LaNi2B2C (space group I4/mmm), neutral Ni-on-B antisite, 30-atom cell, from the pure elements by DFT (PBE) (remark: doubtful: it includes the strain energy of another functional's geometry) -> formation energy 2.14 eV
In2GaAlN4 (space group P3m1), neutral In-on-Ga antisite, 32-atom cell by r2SCAN meta-GGA -> calculated widest gap near the Fermi level 0.760 eV, calculated gap between filled and empty levels 0.760 eV
1T-HfSe2 (space group P-3m1), sheet, 2 layers by PBE+D3(BJ) -> ionization energy 5.45 eV
Nb₂AsP(010) surface (space group Imm2, #44), 6.8 Å thick by optB88-vdW (remark: doubtful: it includes the strain energy of another functional's geometry) -> surface energy 2.52 J/m²
B2 ScRu (space group Pm-3m) by DFT (PBEsol) -> density of states within about 0.4 eV of the Fermi level 0.849 states/eV per atom, Drude plasma energy (mean over directions) 7.511 eV, resistivity times mean free path, ρλ (mean over directions) 6.314 10⁻¹⁶ Ω m²
Mo2S3Te (space group P3m1), neutral S interstitial, 24-atom cell by r2SCAN+D3(BJ) -> largest shift of a host atom 1.314 Å
Mo4SeTe7 (space group P3m1), neutral H interstitial, 36-atom cell, from the pure elements by SevenNet-l3i5 (machine-learned potential) (remark: doubtful: it includes the strain energy of another functional's geometry) -> formation energy 1.03 eV
WC-type molybdenum monocarbide by r2SCAN meta-GGA (remark: doubtful: it includes the strain energy of another functional's geometry) -> formation energy -0.22 eV per atom; vs experiment: formation enthalpy -8.4 kJ/mol (simple hexagonal, 298 K)
FeNiB₂ (space group P2₁/m, #11) by PET-OMat-S (machine-learned potential) -> formation energy -0.32 eV per atom
Au₅CuSn₆ (space group P-3m1, #164), V_Au[0] (site 2 of 3), 36-atom supercell by DFT (PBEsol) -> density of states within about 0.4 eV of the Fermi level 0.346 states/eV per atom
HfTa2C3 (space group P-3m1) by optB88-vdW -> density of states within about 0.4 eV of the Fermi level 0.289 states/eV per atom
SnPbSi₂Ge₄ (space group Cm, #8) by PET-OMAD-S (machine-learned potential) -> formation energy 0.12 eV per atom